Task: estimate the HISS result for Sc3CoRh2Pt6 [C2/m].
Answer: total magnetic moment per atom 0.35 μB per atom

Task: estimate the LDA result for a P dopant on a C site in Y2CS [R-3m] (1/7 substitution) (remark: doubtful: it includes the strain energy of another functional's geometry).
Answer: energy of substitution -2.47 eV